Calculated properties

near-interfacial V_O in an amorphous La2O3/HfO2 bilayer, both layers amorphous, 3.5 Å into a-La2O3 from interface 2, 4 La neighbors, EF = E_VBM(a-La2O3), O2 molecule reference | HSE06 hybrid DFT (remark: one site in one model; a lower electronic state wasn't relaxed; includes a wider rearrangement of the stack; not converged with the cell's size; not checked against measurements) | formation energy (q = 0): 6.10 eV
missing oxygen atom in amorphous In-Ga oxide with an In-to-Ga atomic ratio of 3:1, site-averaged, Fermi level at the conduction band minimum (n-type limit), ½O2 reference | DD-PBE0 (remark: a learned potential made the glass; not checked against measurements; some of its traps are shallow in r2SCAN, and may ionise in a larger cell) | defect formation energy, q = 0: 3.55 eV
cyclic CH(SiH)CHCHCHCH adsorbed on Si-terminated TaSi2(10-12) | optB88-vdW//rev-vdW-DF2 (remark: the same calculation in rev-vdW-DF2 missed its lab check) | formation energy referenced to gas-phase SiH4, CH4 and H2: 4.56 eV
COH* on Al/Ni-terminated NiAl(110) | rev-vdW-DF2 (remark: this method missed its lab check) | formation energy referenced to gas-phase CH4, H2O and H2: 2.20 eV
N_O in amorphous In-Ga-Zn-O (In:Ga:Zn = 10:1:1), host O site with Zn/In/Ga/In neighbours originally at 1.97/2.13/2.15/2.21 Å, EF at CB minimum, w.r.t. ½N2 and ½O2 | DD-PBE0 (remark: a learned potential made the glass; not checked against measurements, and a related check on crystals missed; one site in one model) | defect formation energy, q = +1: 5.35 eV | defect formation energy, q = -1: 4.24 eV
adsorbed Ta(NH2)(HI)I species on the N-terminated (10-11) facet of ε-phase TaN | RPBE//rev-vdW-DF2 (remark: the same calculation in rev-vdW-DF2 missed its lab check; some starts fell apart, so it may be short-lived) | ΔEf [Ta(s), HI(g), NH3(g), H2(g) reference]: -2.45 eV
F interstitial in low-density amorphous InGaZnO4 (5.24 g/cm³), site of a twofold-coordinated fluoride anion at charge -1, F–Zn distances of 1.96 and 2.07 Å, Fermi energy at the conduction band edge, with respect to ½F2 | HSE06 hybrid DFT (remark: a learned potential made the glass; not checked against measurements; one site in one model) | defect formation energy, q = -1: -3.43 eV
interstitial Cl in amorphous In-Ga-Zn oxide (In:Ga:Zn = 3:2:1), at a site where it rests at charge -1 as a chloride ion, with Cl bonded to Ga at 2.33 Å, In at 2.79 Å, Fermi level at the conduction band minimum, against ½Cl2 | DD-PBE0 (remark: a learned potential made the glass; not checked against measurements; one site in one model) | defect formation energy, q = -1: -1.50 eV
dmap adsorbed on Ni-terminated δ-Ni2Si(100) (axes b < a < c), dmap: 1-dimethylamino-2-propoxide | rev-vdW-DF2 (remark: this method missed its lab check) | energy of formation from CH4(g), H2O(g), NH3(g) and H2(g): 2.61 eV
F_O in amorphous In-Ga-Zn-O (In:Ga:Zn = 5:1:3), site: O, original coordination: 2 Zn (1.91, 1.98 Å) + 2 In (2.29, 2.50 Å), Fermi level: CBM, reference states: ½F2 and ½O2 | DD-PBE0 (remark: a learned potential made the glass; not checked against measurements; one site in one model; includes a lasting rearrangement of the glass) | defect formation energy, q = +1: -1.62 eV
C2H5 adsorbed on the Al-terminated RuAl(100) surface | rev-vdW-DF2 (remark: this method missed its lab check) | formation energy relative to CH4(g) and H2(g): 0.75 eV
AlH(dmap) adsorbed on Cu(111), dmap: 1-dimethylamino-2-propoxide | rev-vdW-DF2 (remark: this method missed its lab check) | E_f [Al(s)/CH4(g)/H2O(g)/NH3(g)/H2(g) references]: 2.06 eV
adsorbed CNCO on Co(0001) | optB88-vdW//rev-vdW-DF2 (remark: the same calculation in rev-vdW-DF2 missed its lab check) | energy of formation from CH4(g), NH3(g), H2O(g) and H2(g): 3.86 eV
Al(CH3CH(CH2)CH3)Cl adsorbed on Al-terminated γ-TiAl(110) | r2SCAN+rVV10//rev-vdW-DF2 (remark: the same calculation in rev-vdW-DF2 missed its lab check; the slab's lower magnetic state isn't used) | ΔEf [Al(s), CH4(g), HCl(g), H2(g) reference]: 0.23 eV
interstitial carbon close to the interface of SiO2 with the (11-20) face of 4H-SiC, 0.9 Å into the amorphous SiO2 from interface 1, bonded to 1 C + 2 Si at charge +2, bonded to 1 C + 2 Si at charge -2, Fermi level at the VBM of 4H-SiC, against graphite | HSE06 hybrid DFT (remark: one site in one model; not checked against measurements) | formation energy (q = +1): 3.30 eV
Al-terminated Al3Ta(110) surface with adsorbed Al(CH3CH(CH2)CH3)F | RPBE//rev-vdW-DF2 (remark: the same calculation in rev-vdW-DF2 missed its lab check) | ΔEf [Al(s), CH4(g), HF(g), H2(g) reference]: 1.40 eV
adsorbed CHCHCHCC on the Si-terminated (011) facet of PtSi (axes chosen so that b < a < c) | r2SCAN+rVV10//rev-vdW-DF2 (remark: the same calculation in rev-vdW-DF2 missed its lab check; the surface itself rearranges) | formation energy relative to CH4(g) and H2(g): 7.45 eV
atomic Rh adsorbed on Rh(111) precovered with 9.9 AlCl per nm², 1.01 nm² cell | rev-vdW-DF2 (remark: this method missed its lab check on clean surfaces) | ΔEf (reference: Rh(s)): 0.46 eV | shift in adsorption energy vs. the clean surface (positive if weaker): -1.09 eV
F on O's site in amorphous Ga-Zn oxide (Ga:Zn = 5:1), at an O site originally bonded to Ga at 1.80 Å, Ga at 1.83 Å, Zn at 2.03 Å, Fermi level at the conduction band minimum, against ½F2 and ½O2 | r2SCAN meta-GGA (remark: a learned potential made the glass; not checked against measurements; one site in one model; the ion has left its site, so it's more like an interstitial near a neutral vacancy) | defect formation energy, q = -1: 0.09 eV
H interstitial near the amorphous HfO2/amorphous InGaZnO4 interface, 5.8 Å into the amorphous InGaZnO4 from interface 2, bonded to 1 O at charge +1, bonded to 1 O at charge -1, Fermi level at the VBM of amorphous InGaZnO4, against H2 molecules | r2SCAN meta-GGA (remark: one site in one model; not checked against measurements) | formation energy (q = +1): -2.61 eV
adsorbed Al(CH3)3F on Mo(110) | rev-vdW-DF2 (remark: this method missed its lab check; some starts fell apart, so it may be short-lived) | ΔEf [Al(s), CH4(g), HF(g), H2(g) reference]: -0.97 eV
atomic titanium adsorbed on the Si-terminated (210) surface of TiSi (b < c < a setting) | optB88-vdW//rev-vdW-DF2 (remark: the same calculation in rev-vdW-DF2 missed its lab check) | ΔEf (reference: Ti(s)): 1.12 eV
surface-bound MoH2 on (001)-oriented, Mo/N-terminated beta-phase Mo2N | r2SCAN+rVV10//rev-vdW-DF2 (remark: the same calculation in rev-vdW-DF2 missed its lab check) | formation energy with respect to solid Mo and gas-phase H2: 0.35 eV
interstitial fluorine in amorphous indium gallium zinc oxide (In:Ga:Zn = 1:2:1), site of a twofold-coordinated fluoride anion at charge -1, F–Ga distances of 1.97 and 2.02 Å, Fermi energy at the conduction band edge, with respect to ½F2 | HISS (remark: a learned potential made the glass; not checked against measurements; one site in one model) | defect formation energy, q = -1: -4.05 eV
adsorbed CCHCHCHCC on Ru(10-15) | rev-vdW-DF2 (remark: this method missed its lab check) | formation energy relative to CH4(g) and H2(g): 4.84 eV
CH2CC adsorbed on the Si-terminated NiSi2(111) surface | rev-vdW-DF2 (remark: this method missed its lab check) | formation energy relative to CH4(g) and H2(g): 4.63 eV
F-doped amorphous In-Ga-O (one F_O, In:Ga = 1:1), O site with d(O–Ga) = 1.84 Å and d(O–In) = 2.02, 2.21 Å in the defect-free cell, εF at CBM, μ = ½E(F2) and ½E(O2) | HSE06 hybrid DFT (remark: a learned potential made the glass; not checked against measurements; one site in one model) | defect formation energy, q = +1: -0.90 eV
Si2 adsorbed on Si-terminated C54-TiSi2(111) | optB88-vdW//rev-vdW-DF2 (remark: the same calculation in rev-vdW-DF2 missed its lab check) | formation energy relative to SiH4(g) and H2(g): -0.08 eV
self-trapped hole center in a-Ga2O3 (peroxide configuration, q = +2), on atoms within a few Å of an O site at the top of the valence band, originally bonded to Ga at 1.76 Å, Ga at 1.83 Å, Fermi level at the conduction band minimum, against the perfect film | DD-PBE0 (remark: a learned potential made the glass; not checked against measurements, and a related check on crystals missed; one site in one model) | defect formation energy, q = +2: 5.52 eV
adsorbed CHCH2CCCHCHC on Ir(211) | rev-vdW-DF2 (remark: this method missed its lab check) | formation energy relative to CH4(g) and H2(g): 6.13 eV
interstitial fluorine in amorphous indium gallium zinc oxide (In:Ga:Zn = 2:1:1), at a site where it rests at charge -1 as a fluoride ion, with F bonded to In at 2.15 Å, Zn at 2.19 Å, Ga at 2.28 Å, In at 2.61 Å, Fermi level at the conduction band minimum, against ½F2 | r2SCAN meta-GGA (remark: a learned potential made the glass; not checked against measurements; one site in one model) | defect formation energy, q = -1: -3.11 eV
F on O's site in amorphous Ga-Zn oxide (Ga:Zn = 1:5), at an O site originally bonded to Zn at 1.89 Å, Zn at 1.94 Å, Zn at 1.96 Å, Zn at 2.19 Å, Fermi level at the conduction band minimum, against ½F2 and ½O2 | DD-PBE0 (remark: a learned potential made the glass; not checked against measurements; one site in one model) | defect formation energy, q = +1: -0.34 eV